First-principles data

formula  space group  case  functional  remark  defect–dislocation interaction energy at defect charge q = +1, with attraction counted as positive [eV]
Si  Fd-3m  substitutional Bi on the Si site at the Lomer dislocation core, Burgers vector 1/2⟨110⟩, line along ⟨110⟩, glide plane (001), core structure: 5/7 ring, one defect per 15.4 Å of line  HSE06 on r2SCAN geometries  the same calculation in r2SCAN missed its lab check; the crystal between the cell's cores is strongly sheared  0.92